Calculated properties

| formula | system | theory | remark | result |
|---|---|---|---|---|
| Mo-for-Ti substitution in amorphous Ti₃₅Al₁₅N₅₀ | mean over sites | r2SCAN | not checked against measurements; a learned potential made the glass | substitutional formation energy referenced to bulk Mo and bulk Ti 2.53 eV |
| vapor-phase conversion of Ga(CH₃)₃ and CH₃ into Ga(CH₂)(CH₃)₂ and CH₄ by an abstraction mechanism | - | ωB97X-D3(BJ) | - | activation entropy at 298 K and 1 bar relative to the separated reactants on the doublet surface -113.9 J/(mol K); ZPE contribution to ΔH‡ relative to the separated reactants on the doublet surface -1.5 kJ mol⁻¹ |
| the aqueous cleavage of the Si-O bond of Si(CH3)-O at a corner of the cage Si4O6, whose other corners bear H (a cluster model of a low-k organosilicate) by water | 3 further explicit waters, in pure water, direct path with no adduct | LC-ωPBE-D3(BJ)/SMD//B3LYP-D4 | this method missed its lab check; the change with temperature is unreliable | log10 of the reaction rate per bond in 1/s from the Eyring equation for pure water at 80 °C -0.6; log10 of the reaction rate per bond in 1/s from the Eyring equation for pure water at 160 °C 0.2 |
| OH-terminated α-cristobalite SiO₂(101), 4.9 single SiOH/nm² | reaction O-Hf(C5H5)(NMe2)2* + H2S → O-Hf(C5H5)(NMe2)(SH)* + HNMe2 (co-reactant's ligand exchange; following O-H* + HfCp(NMe2)3 → O-Hf(C5H5)(NMe2)2* + HNMe2; the grafted Hf is bonded to one O of the surface), 1.63 nm² cell | transition-state theory on ωB97M-V//r2SCAN+rVV10 | r2SCAN+rVV10 missed its lab check on barriers; a lower path may exist | common logarithm of the barrier-crossing frequency per free site, in s⁻¹, from the gas at 1 Torr and 100 °C -2.0; common logarithm of the barrier-crossing frequency per free site, in s⁻¹, from the gas at 1 Torr and 200 °C -1.0; common logarithm of the barrier-crossing frequency per free site, in s⁻¹, from the gas at 1 Torr and 300 °C -0.3; common logarithm of the barrier-crossing frequency per free site, in s⁻¹, from the gas at 1 Torr and 400 °C 0.2; log10(k/s⁻¹) from the adsorbed state at 100 °C 3.5; log10(k/s⁻¹) from the adsorbed state at 200 °C 5.4 |